DFT results

Within r2SCAN meta-GGA, TaPt3Al2 (P4/mmm, tetragonal) is found to have a volume-normalised absorption cross-section of a small spherical particle in water over 400–700 nm of 17 μm²/μm³ and a volume-normalised absorption cross-section of a small spherical particle in water over 700–1350 nm of 5.7 μm²/μm³.